Computed values

DFT-HSE06 predicts that a copper interstitial defect (Cu_i) in monoclinic hafnium(IV) oxide (N↑ − N↓ equivalent to 1 μB at q = 0 and 0 μB at q = -1) (remark: one charge is never the lowest (negative U); such values missed their lab check) has a relaxation energy in charge state 0, from the equilibrium geometry of charge state -1 of 1.00 eV, a HR factor, q = 0, starting at the q = -1 geometry of 28, a ħΩ (charge 0, 0/-1 configuration coordinate) of 29 meV, a relaxation energy in charge state -1, from the equilibrium geometry of charge state 0 of 0.94 eV, a HR factor, q = -1, starting at the q = 0 geometry of 25 and a ħΩ (charge -1, 0/-1 configuration coordinate) of 31 meV.

r²SCAN+rVV10 gives the reaction HfCl4 → HfCl3* + Cl* at a full inhibitor layer of (dimethylamino)trimethylsilane (bound by SiMe3(NMe2) → SiC5H14N* + ½ H2; 2.0 per nm²), less one molecule per cell, on clean Cu(100) (in-plane cell area 1.01 nm²) a q_Bader of the reacting Cu atom at the transition state of 0.10 e, a q_Bader of the reacting Hf atom at the transition state of 2.16 e and a q_Bader of the reacting Cl atom at the transition state of -0.63 e.

r²SCAN molecular dynamics gives one impact of a neutral 15 eV Ar atom on fluorine-terminated silicon (100) in the 2×1 reconstruction (one F at each end of every dimer) (incident along the normal, aimed at a point 0.1 Å from the highest atom, which is F, on a line that passes 0.11 Å from F 1.5 Å above the top and 0.60 Å from Si at the top, slab at 0 K, depths below the host's highest atom, negative above it) (remark: one trajectory, not a mean) a distance from the projectile to the nearest atom at 1.3 fs of 3.24 Å, a distance from the projectile to the nearest atom at 8.9 fs of 2.59 Å, a distance from the projectile to the nearest atom at 16.7 fs of 1.98 Å, a distance from the projectile to the nearest atom at 23.9 fs of 1.66 Å, a distance from the projectile to the nearest atom at 28.5 fs of 1.72 Å and a distance from the projectile to the nearest atom at 70 fs of 3.58 Å.

PBE0-D3(BJ) gives the gas-phase reaction Ti(NMe2)4 → TiH(NMe2)3 + MeN=CH2 an absolute value of the TS imaginary frequency of 84 cm^-1, an internuclear distance of the partially broken C-H bond in the activated complex of 2.110 Å, an internuclear distance of the partially broken Ti-N bond in the activated complex of 2.597 Å and a Ti-H distance of the forming bond at the TS of 1.776 Å.